First-principles data

Formula; Symmetry; Case; Functional; Result
trigonal ScIn3Al2N6; P3m1, no. 156; ε_[0001] = +4.5%, uniaxial; PET-OMAD-S (machine-learned potential); "E(ε) − E(0) 18.37 meV per atom; uniaxial stress σ (positive in tension) 9.866 GPa"
orthorhombic Ni3Cu3Sn2; Pmm2, no. 25; uniaxial ε_[001] = +3.6%, ε⊥ = 0; SevenNet-0 (machine-learned potential); "E(ε) − E(0) 8.519 meV per atom; uniaxial stress σ (positive in tension) 5.249 GPa"
orthorhombic CsSnClI2; Pmmm, no. 47; +1% (001) biaxial strain; SevenNet-0 (machine-learned potential); "E(ε) − E(0) 0.710 meV per atom; direction-averaged in-plane stress σip (positive for tension) 0.252 GPa"
CoBrCl; -; sheet, strained +1.5% along both in-plane axes; MACE-MPA-0 (machine-learned potential); "E(ε) − E(0) 3.031 meV per atom; average in-plane stress σ2D (+ tensile, − compressive) 0.813 N/m"
monoclinic ordered Mg0.25Zn0.75O; Cc, no. 9; -3% (001) biaxial strain; PET-OMat-S (machine-learned potential); "E(ε) − E(0) 12.31 meV per atom; direction-averaged in-plane stress σip (positive for tension) -5.174 GPa"
rhombohedral PbCdSSe; R3m, no. 160; +3% biaxial (11-20) strain at constant perpendicular cell length; DFT (PBEsol); "E(ε) − E(0) 17.30 meV per atom; direction-averaged in-plane stress σip (positive for tension) 3.707 GPa"
monoclinic Pb3Cd2Se5; C2/m, no. 12; +2% biaxial (001) strain at constant perpendicular cell length; MACE-MPA-0 (machine-learned potential); "E(ε) − E(0) 7.183 meV per atom; direction-averaged in-plane stress σip (positive for tension) 1.982 GPa"
rhombohedral ordered Hf0.25Ti0.75N; R-3m, no. 166; uniaxial ε_[0001] = +2%, ε⊥ = 0; PET-MAD-S 1.6 (machine-learned potential); "E(ε) − E(0) 4.927 meV per atom; uniaxial stress σ (positive in tension) 7.731 GPa"
stannite-type Cu2FeSnSe4; -; +1.5% biaxial (001) strain at constant perpendicular cell length; SevenNet-l3i5 (machine-learned potential); "E(ε) − E(0) 3.981 meV per atom; direction-averaged in-plane stress σip (positive for tension) 1.749 GPa"
orthorhombic ordered Sn0.3125Ge0.6875; Pmm2, no. 25; +1.5% (010) biaxial strain; MACE-MPA-0 (machine-learned potential); "E(ε) − E(0) 3.423 meV per atom; direction-averaged in-plane stress σip (positive for tension) 1.346 GPa"
MoReS2Te2; Imm2; +2% biaxial strain in the (010) plane, other dimensions held; PET-MAD-S 1.6 (machine-learned potential); "E(ε) − E(0) 7.684 meV per atom; direction-averaged in-plane stress σip (positive for tension) 2.727 GPa"
SbI3; -; sheet, strained -1.6% along both in-plane axes; DFT (PBEsol); "E(ε) − E(0) 2.011 meV per atom; average in-plane stress σ2D (+ tensile, − compressive) -0.309 N/m"
trigonal WMo2N3; P-3m1, no. 164; ε_[1-100] = -3%, uniaxial; MACE-MPA-0 (machine-learned potential); "E(ε) − E(0) 16.50 meV per atom; uniaxial stress σ (positive in tension) -18.16 GPa"
SnGe3Si8; P3m1; +2% uniaxial strain along [0001], other dimensions held; SevenNet-l3i5 (machine-learned potential); "E(ε) − E(0) 3.636 meV per atom; uniaxial stress σ (positive in tension) 2.558 GPa"
orthorhombic ordered Hf0.25Zr0.5Ti0.25O2; C222, no. 21; ε_[100] = -3%, uniaxial; DFT (PBEsol); "E(ε) − E(0) 4.749 meV per atom; uniaxial stress σ (positive in tension) -3.656 GPa"
cubic ordered AlP0.25As0.75; P-43m, no. 215; ε_[001] = +2%, uniaxial; r2SCAN meta-GGA; "E(ε) − E(0) 2.354 meV per atom; uniaxial stress σ (positive in tension) 1.750 GPa"